Computed values

CsCuAs in P-1
functional: optB86b-vdW
DOS within ~0.4 eV of EF: 0.623 states/eV per atom

K3Na3As2PH3 in R3
functional: PBEsol
average volume per atom: 23.4 A^3/atom

HfPtPd2Te8 in P3m1, neutral tellurium self-interstitial, periodic cell with 36 atoms
functional: BLYP
DOS within ~0.4 eV of EF: 0.424 states/eV per atom

In4Al3Sb7 in Cm, Sn substituting for Sb (site 5 of 7), 1 in 21
functional: HSE06
remark: doubtful: the k-mesh, or the interpolation on it, may be too coarse
computed maximum bandgap in the neighbourhood of the Fermi energy: 0.865 eV

Pb2CdI6 in P-31m
functional: HSE06+D3
average volume per atom: 42.2 A^3/atom

SrAu2Ga2 in Cmme, gallium-site aluminum (5-fold site), sublattice concentration 1/12
functional: r2SCAN+D3(BJ)-ATM
DOS within ~0.4 eV of EF: 0.391 states/eV per atom

Nb4GaGe in P4/mcc, (101) surface, 6.0 Å film
functional: r2SCAN
work function Φ: 3.90 eV

V3Ru3Ga2 in R3m
functional: PBEsol
lowest zone-center optical phonon frequency (negative if imaginary): 122.0 1/cm

MgRuGa, (100) film, ~10 Å thick, indexed on the ordered crystal's axes
functional: PBEsol
lattice parameter a: 3.204 Å
b-axis lattice constant: 13.10 Å
nearest-neighbor distance averaged over all atoms: 2.578 Å
vertical height h between the lowest and highest atoms: 8.699 Å

Sr2Zn4Ga3Ge in C222, neutral germanium-on-gallium antisite (4-fold site), periodic cell with 30 atoms
functional: r2SCAN
avg. 1NN radial relaxation around the defect (+ outward, − inward): 0.000 Å
max. displacement of host atoms: 0.076 Å

HfIrAl2 in Cmcm, (010) surface, 19.1 Å film
functional: rMS-RPBEl
work function Φ: 3.49 eV

YSc2Rh3 in P4/mmm, neutral rhodium-on-yttrium antisite, vs. pure elements, 24 atoms/cell
functional: PBEsol
E_form: 1.85 eV